Computed values

When NbV2C (space group Cmcm) is calculated with r²SCAN, the density of states within about 0.4 eV of the Fermi level is 0.481 states/eV per atom.

We ran PBEsol on a (100) slab of LaZnAs2 (approximately 8 Å thick, indexed in the unit cell of the ordered structure) and found that its work function is 3.86 eV.

We ran SOGGA on a neutral nickel-on-silver antisite defect (Ni_Ag) in NiAgAl2 (space group #123) (32-atom cell, μi = μi(pure element)) (remark: doubtful) and found that its defect formation energy is -0.60 eV.

We ran r²SCAN on NbAu2Ag (space group #160) and found that its lattice constant a is 2.931 Å, its lattice constant c is 28.34 Å, its density is 14.05 g/cm³, its mean distance to the nearest neighbour is 2.888 Å and its shortest distance between two atoms is 2.873 Å.